Simulation summary

| Formula | Case | Functional | Bader charge of Zn (ground state) [e] | Bader charge of Zn (with the core hole, counting its charge) [e] |
|---|---|---|---|---|
| bare (10-10) facet of hexagonal wurtzite ZnO | surface Zn atom (bonded to 3 O, and to Cl of the adsorbate; 0.1 Å below the adsorbate-free surface's top heavy atom; one of 2 alike) beside intact adsorbed HfCl4, surface coverage 0.75 nm⁻² | r²SCAN on r²SCAN+rVV10 geometries | 1.25 | 1.82 |